Calculations on Pca2₁ Hf0.5Zr0.5O2:C (3.12% anion-site substitution, 3.12% of O sites vacant for charge compensation) (stress-free, single Hf16Zr16C2O60 special quasirandom structure, collective polarization reversal through the nonpolar tetragonal intermediate) with r²SCAN+rVV10 (remark: not checked against measurements; the reversed state isn't stable) yield a ΔE‡ to reach the t phase of 25.4 meV per formula unit. Calculations on Hf0.5Zr0.5O2 (polar orthorhombic Pca2₁) doped with Ga on 12.5% of the cation sublattice and charge-balanced by vacancies on 3.12% of O sites ((001) film, 0% biaxial strain, Hf14Zr14Ga4O62 SQS cell, homogeneous polarization switching via the tetragonal phase) with HSE06 on r²SCAN+rVV10 geometries (remark: not checked against measurements; the tetragonal structure is distorted; the reversed state isn't stable) yield a ΔE‡ to reach the t phase of 8.6 meV per formula unit. Calculations on ZrO2 (polar orthorhombic Pca2₁) doped with Gd on 12.5% of the cation sublattice and charge-balanced by vacancies on 3.12% of O sites ((001) film, 0% biaxial strain, Zr28Gd4O62 SQS cell, homogeneous polarization switching via the tetragonal phase) with r²SCAN+rVV10 (remark: not checked against measurements; a more distorted form of the stress-free polar phase is lower; the tetragonal structure is distorted; the reversed state isn't stable) yield a ΔE‡ to reach the t phase of 8.1 meV per formula unit.